[r2SCANh] BaO (P4/nmm): theoretical band gap = 4.88 eV [lab value: BaO (Fm-3m): band gap 4.2 eV (single crystal)]
[HSE06] PbBeO3 (R-3c): theoretical band gap = 1.97 eV